DFT results

| Formula | Space group | Functional | Result |
|---|---|---|---|
| Ba₂Ag₃InBi₄ | P4̄m2 | r²SCAN+rVV10 | electrons per atom (filled shells, In 5p) 2.0; electrons per atom (filled shells, Bi 6s) 1.8; band centre from the Fermi level (filled shells, Bi 6s) -11.18 eV; electrons per atom (filled shells, Bi 6p) 3.9; band centre from the Fermi level (filled shells, Bi 6p) -2.75 eV |
| Ca₃Cd₃CoO₈ | R3̄m | r²SCAN+U shifted to the HSE06 gap | refractive index at 589 nm (across c) 2.22; refractive index at 589 nm (along c) 2.13 |